{"formula": "gaseous NiHI", "case": "name: hydridoiodonickel", "xc": "G0W0@ωB97X-D3(BJ)//ωB97X-D3(BJ)", "remark": "not checked against measurements", "vertical ionization energy from occupied level 7 (counted from the HOMO, degenerate levels as one) [eV]": 12.0, "vertical ionization energy from occupied level 8 (counted from the HOMO, degenerate levels as one) [eV]": 12.8, "vertical ionization energy from occupied level 9 (counted from the HOMO, degenerate levels as one) [eV]": 13.2, "vertical ionization energy from occupied level 10 (counted from the HOMO, degenerate levels as one) [eV]": 14.1, "vertical ionization energy from occupied level 11 (counted from the HOMO, degenerate levels as one) [eV]": 14.4, "vertical ionization energy from occupied level 12 (counted from the HOMO, degenerate levels as one) [eV]": 15.2}
{"formula": "gaseous V(NMe2)4", "case": "name: tetrakis(dimethylamido)vanadium", "xc": "G0W0@ωB97X-D3(BJ)//ωB97X-D3(BJ)", "remark": "not checked against measurements", "vertical ionization energy from occupied level 7 (counted from the HOMO, degenerate levels as one) [eV]": 11.3, "vertical ionization energy from occupied level 8 (counted from the HOMO, degenerate levels as one) [eV]": 12.7, "vertical ionization energy from occupied level 9 (counted from the HOMO, degenerate levels as one) [eV]": 13.5, "vertical ionization energy from occupied level 10 (counted from the HOMO, degenerate levels as one) [eV]": 14.6, "vertical ionization energy from occupied level 11 (counted from the HOMO, degenerate levels as one) [eV]": 14.9, "vertical ionization energy from occupied level 12 (counted from the HOMO, degenerate levels as one) [eV]": 14.9}
{"formula": "gaseous TiCl4(PMe3)", "case": "name: tetrachloro(trimethylphosphine)titanium", "xc": "G0W0@ωB97X-D3(BJ)//ωB97X-D3(BJ)", "remark": "not checked against measurements", "vertical ionization energy from occupied level 7 (counted from the HOMO, degenerate levels as one) [eV]": 12.9, "vertical ionization energy from occupied level 8 (counted from the HOMO, degenerate levels as one) [eV]": 13.4, "vertical ionization energy from occupied level 9 (counted from the HOMO, degenerate levels as one) [eV]": 14.5, "vertical ionization energy from occupied level 10 (counted from the HOMO, degenerate levels as one) [eV]": 15.0, "vertical ionization energy from occupied level 11 (counted from the HOMO, degenerate levels as one) [eV]": 15.7, "vertical ionization energy from occupied level 12 (counted from the HOMO, degenerate levels as one) [eV]": 16.1}
{"formula": "gaseous TaCl5(CO)", "case": "name: carbonylpentachlorotantalum", "xc": "G0W0@ωB97X-D3(BJ)//ωB97X-D3(BJ)", "remark": "not checked against measurements", "vertical ionization energy from occupied level 7 (counted from the HOMO, degenerate levels as one) [eV]": 14.2, "vertical ionization energy from occupied level 8 (counted from the HOMO, degenerate levels as one) [eV]": 14.6, "vertical ionization energy from occupied level 9 (counted from the HOMO, degenerate levels as one) [eV]": 17.2, "vertical ionization energy from occupied level 10 (counted from the HOMO, degenerate levels as one) [eV]": 18.2, "vertical ionization energy from occupied level 11 (counted from the HOMO, degenerate levels as one) [eV]": 21.0, "vertical ionization energy from occupied level 12 (counted from the HOMO, degenerate levels as one) [eV]": 24.8}
{"formula": "gaseous TaCl(OMe)", "case": "name: chloro(methoxo)tantalum", "xc": "G0W0@ωB97X-D3(BJ)//ωB97X-D3(BJ)", "remark": "not checked against measurements; a ground state's spin is unsure; spin-contaminated", "vertical ionization energy from occupied level 7 (counted from the HOMO, degenerate levels as one) [eV]": 16.3, "vertical ionization energy from occupied level 8 (counted from the HOMO, degenerate levels as one) [eV]": 16.8, "vertical ionization energy from occupied level 9 (counted from the HOMO, degenerate levels as one) [eV]": 22.9, "vertical ionization energy from occupied level 10 (counted from the HOMO, degenerate levels as one) [eV]": 24.4, "vertical ionization energy from occupied level 11 (counted from the HOMO, degenerate levels as one) [eV]": 31.2}
{"formula": "gaseous Fe(CO)3(OH2)", "case": "name: aquatricarbonyliron", "xc": "G0W0@ωB97X-D3(BJ)//ωB97X-D3(BJ)", "remark": "not checked against measurements", "vertical ionization energy from occupied level 7 (counted from the HOMO, degenerate levels as one) [eV]": 14.0, "vertical ionization energy from occupied level 8 (counted from the HOMO, degenerate levels as one) [eV]": 14.2, "vertical ionization energy from occupied level 9 (counted from the HOMO, degenerate levels as one) [eV]": 14.7, "vertical ionization energy from occupied level 10 (counted from the HOMO, degenerate levels as one) [eV]": 15.0, "vertical ionization energy from occupied level 11 (counted from the HOMO, degenerate levels as one) [eV]": 15.2, "vertical ionization energy from occupied level 12 (counted from the HOMO, degenerate levels as one) [eV]": 15.5}
{"formula": "gaseous PCl2(NiPr2)", "case": "name: dichloro(diisopropylamino)phosphine", "xc": "G0W0@ωB97X-D3(BJ)//ωB97X-D3(BJ)", "vertical ionization energy from occupied level 7 (counted from the HOMO, degenerate levels as one) [eV]": 12.5, "vertical ionization energy from occupied level 8 (counted from the HOMO, degenerate levels as one) [eV]": 12.8, "vertical ionization energy from occupied level 9 (counted from the HOMO, degenerate levels as one) [eV]": 13.1, "vertical ionization energy from occupied level 10 (counted from the HOMO, degenerate levels as one) [eV]": 13.5, "vertical ionization energy from occupied level 11 (counted from the HOMO, degenerate levels as one) [eV]": 14.0, "vertical ionization energy from occupied level 12 (counted from the HOMO, degenerate levels as one) [eV]": 14.2}
{"formula": "gaseous Ti(NMe2)2(OH)", "case": "name: bis(dimethylamido)(hydroxo)titanium", "xc": "G0W0@ωB97X-D3(BJ)//ωB97X-D3(BJ)", "remark": "not checked against measurements", "vertical ionization energy from occupied level 7 (counted from the HOMO, degenerate levels as one) [eV]": 11.4, "vertical ionization energy from occupied level 8 (counted from the HOMO, degenerate levels as one) [eV]": 11.7, "vertical ionization energy from occupied level 9 (counted from the HOMO, degenerate levels as one) [eV]": 12.8, "vertical ionization energy from occupied level 10 (counted from the HOMO, degenerate levels as one) [eV]": 13.1, "vertical ionization energy from occupied level 11 (counted from the HOMO, degenerate levels as one) [eV]": 13.7, "vertical ionization energy from occupied level 12 (counted from the HOMO, degenerate levels as one) [eV]": 14.9}
{"formula": "gaseous BEt3", "case": "name: triethylborane", "xc": "G0W0@ωB97X-D3(BJ)//ωB97X-D3(BJ)", "vertical ionization energy from occupied level 7 (counted from the HOMO, degenerate levels as one) [eV]": 15.6}
{"formula": "gaseous SF3Br", "case": "name: bromotrifluorosulfur", "xc": "G0W0@ωB97X-D3(BJ)//ωB97X-D3(BJ)", "vertical ionization energy from occupied level 7 (counted from the HOMO, degenerate levels as one) [eV]": 16.0, "vertical ionization energy from occupied level 8 (counted from the HOMO, degenerate levels as one) [eV]": 17.4, "vertical ionization energy from occupied level 9 (counted from the HOMO, degenerate levels as one) [eV]": 18.7, "vertical ionization energy from occupied level 10 (counted from the HOMO, degenerate levels as one) [eV]": 19.5, "vertical ionization energy from occupied level 11 (counted from the HOMO, degenerate levels as one) [eV]": 19.7}
{"formula": "gaseous HfCp(OH)3", "case": "name: (cyclopentadienyl)trihydroxohafnium", "xc": "G0W0@ωB97X-D3(BJ)//ωB97X-D3(BJ)", "remark": "not checked against measurements", "vertical ionization energy from occupied level 7 (counted from the HOMO, degenerate levels as one) [eV]": 14.0, "vertical ionization energy from occupied level 8 (counted from the HOMO, degenerate levels as one) [eV]": 16.2, "vertical ionization energy from occupied level 9 (counted from the HOMO, degenerate levels as one) [eV]": 17.8, "vertical ionization energy from occupied level 10 (counted from the HOMO, degenerate levels as one) [eV]": 18.3, "vertical ionization energy from occupied level 11 (counted from the HOMO, degenerate levels as one) [eV]": 22.8, "vertical ionization energy from occupied level 12 (counted from the HOMO, degenerate levels as one) [eV]": 27.3}